DFT results

compound  space group  system  method  remark  energy of substitution [eV]
MoRu4Al3  I4/mmm  Ag substituting for Ru, 1 in 16  r2SCAN  doubtful  1.5
ilmenite-type ZnSnO3  R-3  Na substituting for Zn, 1 in 8  r2SCAN  -  1.7
paramontroseite VO2  -  hydrogen substituting for oxygen (site 1 of 2), 1-in-16 replacement  r2SCAN+rVV10  -  3.8
trigonal Pt2In3  #164  copper substituting for indium (6-fold site), 1-in-18 replacement  HSE06  doubtful  0.8
trigonal Ni7Au2  #162  copper substituting for nickel (next to 6 Au and 6 Ni), 1-in-21 replacement  PBEsol  -  -0.1
monoclinic IrN2  #14  oxygen substituting for nitrogen (site 2 of 2), 1-in-24 replacement  r2SCAN  -  -0.5
trigonal ordered Mg0.25Zn0.75S0.5Se0.5  #156  silver substituting for zinc (site 4 of 6), 1-in-18 replacement  AM05  doubtful: it includes the strain energy of another functional's geometry  2.0
tetragonal MgPd4In3  #139  cadmium substituting for magnesium, 1-in-4 replacement  HSE06  -  0.7
antiferrodistortive SrTiO3  -  hydrogen substituting for oxygen (6-fold site), 1-in-24 replacement  HSE06  doubtful: it includes the strain energy of another functional's geometry  4.5
Ti2GaC MAX phase  P63/mmc  Mn substituting for Ga, 1 in 8  PBEsol  -  2.3
cubic Hf3Zn3N  #227  boron substituting for nitrogen, 1-in-4 replacement  N12  doubtful: it includes the strain energy of another functional's geometry  2.1
tetragonal Sr2MgAg  #123  tin substituting for magnesium, 1-in-8 replacement  r2SCAN  -  -1.7
trigonal CoAu3Al6  #156  copper substituting for gold (next to 7 Al), 1-in-12 replacement  PBEsol  -  0.5
monoclinic HfTaSn2S8  #12  germanium substituting for tin, 1-in-4 replacement  HSE06+D3(BJ)  -  0.6
orthorhombic BaSe3  #63  iodine substituting for selenium (5-fold site), 1-in-24 replacement  HSE06  doubtful: it includes the strain energy of another functional's geometry  0.1
In5Al2As7  I-4m2  Ti substituting for In (site 3 of 3), 1 in 10  r2SCAN  -  0.2
Sr2PdNi3Ge4  C222  As substituting for Ge (site 1 of 3), 1 in 12  HSE06  -  -0.5
orthorhombic Ir2Ni5Ga  #69  zinc substituting for gallium, 1-in-4 replacement  PET-MAD-S 1.6 (machine-learned potential)  -  0.3
tetragonal Ta2MoCo9  #123  copper substituting for cobalt (site 3 of 4), 1-in-36 replacement  r2SCAN  -  0.4
YAu4  C2/m  Cd substituting for Au, 1 in 24  OFR2  doubtful: it includes the strain energy of another functional's geometry  0.2
Zn2SnSiN4  Pmn21  Ge substituting for Si, 1 in 4  PBEsol  -  2.4
hexagonal Mg2La  #194  aluminum substituting for magnesium (site 1 of 2), 1-in-24 replacement  r2SCAN  -  -0.4
Ir4Cu  I4/m  Au substituting for Cu, 1 in 8  r2SCAN+SOC  doubtful: it includes the strain energy of another functional's geometry  1.0
C15 TaV2  Fd-3m  Ag substituting for V, 1 in 16  r2SCAN+SOC  -  0.8
LuSBr  Pmmn  I substituting for S, 1 in 8  PET-OMat-S+D3(BJ) (machine-learned potential)  -  2.0
BaSrGe2  Pmc21  K substituting for Ba, 1 in 8  PBEsol  -  1.1
Cu3Au-type Pd3Sn  -  nickel substituting for palladium, 1-in-24 replacement  r2SCAN+rVV10  -  0.7
Ga2PSb  I-42d  S substituting for P, 1 in 10  r2SCAN  -  0.7
InGa2AlP4  I-4  Se substituting for P, 1 in 16  PBEsol  -  0.6
monoclinic AsS2  #4  gallium substituting for sulfur (site 3 of 8), 1-in-16 replacement  r2SCAN+rVV10  -  0.7
InAl3P4  P-4m2  Sn substituting for In, 1 in 4  r2SCAN  -  1.6
monoclinic Rb2Li2ThO4  #12  fluorine substituting for oxygen (4-fold site), 1-in-16 replacement  SevenNet-l3i5 (machine-learned potential)  -  -0.7